Formula & Space group & System & Functional & Remark & Result \\
\hline
V4NiPd & Cmmm & - & r²SCAN+rVV10 & - & density of electronic states g(E) within roughly 0.2 eV on either side of the Fermi level 0.981 states/eV per atom \\
Cu3ZnN & Pm-3m & - & HSE06 & - & density of electronic states g(E) within roughly 0.2 eV on either side of the Fermi level 0.286 states/eV per atom \\
Li2PdSb & F-43m & - & HSE06 & - & density of electronic states g(E) within roughly 0.2 eV on either side of the Fermi level 0.267 states/eV per atom; average Fermi velocity 9.451 10⁵ m/s \\
NbZn2Al & P4/mmm & - & HSE06 & - & density of electronic states g(E) within roughly 0.2 eV on either side of the Fermi level 0.181 states/eV per atom; average Fermi velocity 8.525 10⁵ m/s; arithmetic mean of the Voigt and Reuss shear moduli 91.83 GPa; isotropic Young's modulus in the Voigt–Reuss–Hill (VRH) scheme 223.4 GPa; elastic constant C11 247.3 GPa; elastic constant C12 75.56 GPa \\
YAg4In & F-43m & - & HSE06 & doubtful: the average over energy may be far from the value at the Fermi level itself, and can even change the other way & density of electronic states g(E) within roughly 0.2 eV on either side of the Fermi level 0.104 states/eV per atom \\
Sr2N2Cl & C2/c & -1% biaxial strain in the (001) plane & HISS & - & density of electronic states g(E) within roughly 0.2 eV on either side of the Fermi level 0.117 states/eV per atom; total energy per atom referenced to zero strain 1.038 meV/atom; average of the two in-plane principal stresses (tension taken as positive) -0.960 GPa \\
GaMg2Ge & R3m & - & LDA & - & density of electronic states g(E) within roughly 0.2 eV on either side of the Fermi level 0.384 states/eV per atom; average Fermi velocity 8.225 10⁵ m/s \\
Cd2SnPbAs4 & I-42m & - & LDA & - & density of electronic states g(E) within roughly 0.2 eV on either side of the Fermi level 0.115 states/eV per atom \\